Computed values

At the r²SCAN with the gap of HSE06, with independent particles level, Os2Ge3 [Pbcn, #60] shows a largest principal refractive index in the long-wavelength limit of 4.45 and an effective single-oscillator energy of 3.5 eV.

According to r2SCAN meta-GGA, HfTe5 [Cmcm] (wavelength: 633, thickness: 10) (remark: only rough, in a semimetal) has a middle principal plasma frequency normalised by the highest of 0.99.

At the vdW-DF-cx level, As2OS2 [P4/nmm, #129] shows a mass per unit volume of 4.62 g/cc and an energy relative to competing phases of 152 meV per atom.

According to r²SCAN+U, V4Mg2O9 [Cc, #9] has a cell volume per atom of 10.0 Å³ per atom.

According to full matrix elements in PBEsol, on HSE06's bands, ordered BeSiAs1.5P0.5 [C2, #5] has an electron mobility calculated with full electron–phonon matrix elements of 590 cm2/V·s.

According to an independent-particle absorption spectrum (r²SCAN+U, shifted to HSE06's gap), crednerite (MnCuO2) (gap: HSE06, wavelength: 589, thickness: 100) has a calculated absorption onset relative to the band gap of 0.44 eV, a n at 589 nm of 2.63 and a refractive-index anisotropy at 589 nm of 0.549.

According to r2SCAN meta-GGA, the (110) surface of MgZn3Te4 [P-43m] has a surface formation energy of 0.32 J/m².

According to DFT (PBEsol), TaMgB4 [P6/mmm, #191] has a bulk modulus B0 of 207 GPa.